{"compound": "OH-terminated SiO2(101) (α-cristobalite, single silanols, 4.9 OH nm⁻²)", "system": "etch step (*O)2HfF2 + HCl(g) → (*O)HfClF2···*OH (HCl adding across the Hf-O back bond; once the site has reacted with 1 HF; Hf in place of the reacting Si atom; the site also has a dative bond to *OH), 1.63 nm² supercell", "method": "r2SCAN+rVV10", "vacuum-referenced highest occupied eigenvalue of the slab prior to the step [eV]": -8.31, "vacuum-aligned LUMO level of the starting slab [eV]": -1.82, "change in outward dipole moment per cell from the initial surface to the transition state [e Å]": -0.05}
{"compound": "Ge(110), with one H on each top Ge atom", "system": "etch step (*Ge)(*GeH)2GeH + HBr(g) → (*Ge)(*GeH)2GeBr + H2(g) (HBr replacing H), 1.36 nm² cell", "method": "r2SCAN+rVV10", "remark": "its k-points omit Γ, so the gap may be too wide", "vacuum-referenced highest occupied eigenvalue of the slab prior to the step [eV]": -4.97, "vacuum-aligned LUMO level of the starting slab [eV]": -2.84, "highest occupied orbital energy ε_HOMO of the slab relative to E_vac (post-step, any volatile product removed) [eV]": -5.21}
{"compound": "β-Si3N4(0001) with NH2 and NH coverages of 6.0 and 6.0 nm⁻²", "system": "etch step (*N)2(*NH)Si(SH) + H2O(g) → (*N)2(*NH)Si(OH) + H2S(g) (H2O replacing SH), 1.50 nm² supercell", "method": "r2SCAN+rVV10", "vacuum-referenced highest occupied eigenvalue of the slab prior to the step [eV]": -4.55, "vacuum-aligned LUMO level of the starting slab [eV]": -0.64, "change in outward dipole moment per cell from the initial surface to the transition state [e Å]": -0.03}
{"compound": "(2×1)-reconstructed Si(100) surface with each dimer atom capped by a single Cl", "system": "etch step (*Si)2(*SiCl)SiCl + HCl(g) → (*Si)(*SiCl)SiCl2 + *SiH (HCl breaking the Si-Si back bond; biaxially strained by +2%), 1.23 nm² supercell", "method": "r2SCAN+rVV10", "remark": "its k-points omit Γ, so the gap may be too wide", "vacuum-referenced highest occupied eigenvalue of the slab prior to the step [eV]": -6.37, "vacuum-aligned LUMO level of the starting slab [eV]": -4.92}
{"compound": "hydroxylated monoclinic HfO2(-111), with 2.3 terminal OH and 2.3 bridging OH per nm²", "system": "reaction O-H* + AlMe2Cl → O-AlMeCl* + CH4 (first ligand exchange), 1.31 nm² surface cell", "method": "r2SCAN+rVV10", "highest occupied orbital energy E_HOMO of the reacted slab (vacuum level at zero, any gaseous product desorbed) [eV]": -7.16, "E_LUMO − E_vac of the slab after reaction, with any gaseous byproduct removed [eV]": -2.33, "shift in the cell's dipole toward the vacuum after the step and purge of any gaseous product, referenced to the pre-step surface [e Å]": -0.11}